Computed values

- CrSnO2 [P6_3/mmc]: MVS DOS near E_F (about ±0.2 eV) 0.099 states/eV per atom, spin polarization P close to the Fermi level 5.55 %, maximum spin magnetic moment on a single atom 2.969 μ_B
- Fe2Ni3Pt [P4/mmm]: DFT (LDA) DOS near E_F (about ±0.2 eV) 1.101 states/eV per atom, spin polarization P close to the Fermi level -48.23 %, maximum spin magnetic moment on a single atom 2.579 μ_B